First-principles data

With G0W0 from r2SCAN, we obtain for aluminum chromium oxide (AlCrO3) in No. 148 (start: r²SCAN) a r2SCAN+G0W0 band gap of 4.83 eV, a smallest direct QP gap between same-spin bands from single-shot GW on r2SCAN of 4.88 eV, a CBM spin splitting (G0W0, r²SCAN starting point) of 0.00 eV and a VBM spin splitting from G0W0 with an r2SCAN starting point of 0.00 eV.
With G0W0 from r2SCAN, we obtain for sodium nickel tin oxide (Na2NiSnO4) in No. 13 (start: r²SCAN) a r2SCAN+G0W0 band gap of 3.50 eV, a smallest direct QP gap between same-spin bands from single-shot GW on r2SCAN of 3.50 eV, a CBM spin splitting (G0W0, r²SCAN starting point) of 0.00 eV and a VBM spin splitting from G0W0 with an r2SCAN starting point of 0.00 eV.